When VCu₃P₂ (C2/m) is calculated with PET-OMat, harmonic, on a structure that the potential relaxed and DFT didn't, the lowest Γ-point optical phonon frequency from a machine-learned potential (negative if imaginary) is 15 1/cm, the MLIP highest zone-center phonon frequency without the non-analytical correction is 432 1/cm, the lowest cell-doubling zone-boundary phonon frequency (MLIP, imaginary modes shown as negative) is -23 1/cm, the frequency of the most unstable phonon mode with a machine-learned interatomic potential (negative, or 0 if all modes are stable) is -23 1/cm and the upper limit of the phonon spectrum predicted by an ML potential is 436 1/cm.
We ran PET-MAD, harmonic, on a structure that the potential relaxed and DFT didn't on In₂AlO₄ (P2/m) and found that its lowest Γ-point optical phonon frequency from a machine-learned potential (negative if imaginary) is 18 1/cm, its MLIP highest zone-center phonon frequency without the non-analytical correction is 840 1/cm, its lowest cell-doubling zone-boundary phonon frequency (MLIP, imaginary modes shown as negative) is 8 1/cm, its frequency of the most unstable phonon mode with a machine-learned interatomic potential (negative, or 0 if all modes are stable) is 0 1/cm, its upper limit of the phonon spectrum predicted by an ML potential is 890 1/cm and its average phonon frequency from a machine-learning interatomic potential is 370 1/cm.